We ran MACE-MPA-0 (machine-learned potential) on monoclinic KCu₃O₂ (space group P2, no. 3) (remark: without LO-TO splitting) and found that its highest optical phonon frequency at Γ is 626 cm^-1.